We ran MACE-MPA-0 (machine-learned potential) on MoSi2-type Au2Al (+0.5% equibiaxial strain in (001)) and found that its volume per atom is 17 Å3/atom.
We ran r²SCAN on SnGe3 (R3m) and found that its cell length a is 4.179 Å, its c is 20.50 Å, its density is 5.408 g cm⁻³, its average distance from each atom to its closest neighbor is 2.510 Å, its shortest Sn–neighbor distance in the first coordination shell is 2.596 Å and its d_max from Sn to its first coordination shell is 2.653 Å.